Simulation summary

| crystal | symmetry | case | theory | result | measured |
|---|---|---|---|---|---|
| triclinic Cs$_{2}$Ge$_{5}$Se$_{7}$Y$_{6}$ | P1 | - | r²SCAN | bulk modulus 38 GPa | - |
| Ca3V5O12 | R-3c | - | r²SCAN+U | volume 12 Å³/atom | - |
| hexagonal hafnium rhenium silicide (HfReSi) | P$\bar{6}$2m | interstitial O atom | r²SCAN | binding energy of one added O atom 1.41 eV; volume that one added O atom takes up 5.7 Å³; change of the cell's net moment with one O atom added 0.00 μB | - |
| monoclinic Ta-Ni-Pd-Al compound TaNi$_{13}$Pd$_{2}$Al$_{4}$ | C2/m | - | r²SCAN | bulk modulus 206 GPa | - |
| InAl2Sb3 | Cmc21 | - | HSE | calculated least direct gap 1.36 eV; calculated band gap with spin-orbit coupling 1.11 eV | - |
| MgIr8Ga7 | Pm-3m | neutral Ir vacancy, Ir-rich | r²SCAN | defect formation energy 0.4 eV | - |
| monoclinic FLi$_{5}$O$_{12}$V$_{4}$ | P2$_{1}$/c | - | r²SCAN+rVV10 | energy of formation -2.6 eV/atom | - |
| tetragonal ClPSSeZn$_{4}$ | I$\bar{4}$ | (110) facet | r²SCAN | surface energy 0.7 J/m2 | - |
| monoclinic zinc nickel iron oxide (Zn$_{2}$NiFe$_{3}$O$_{8}$) | C2/m | - | r²SCANh | calculated band gap 1.3 eV | - |
| Zr3N4 | R-3m | - | GGA-PBEsol | density 5.74 g/cm³; energy above competing phases 104 meV/atom | Zr3N4 (cubic (c-Zr3N4), I-43d): density = 7.15 g/cm³ |
| trigonal manganese niobium oxide (Mn$_{4}$Nb$_{2}$O$_{9}$) | P$\bar{3}$c1 | - | r²SCAN+U | overpotential of oxygen evolution 0.51 V; free energy of the step from OH to O 1.74 eV; free energy of adsorbed OH 0.83 eV | - |
| trigonal BiO$_{7}$SbSe | P$\bar{3}$ | - | r²SCAN+rVV10 | density 5.75 g/cm³; energy above competing phases 46 meV/atom; cohesive energy 3.96 eV/atom | - |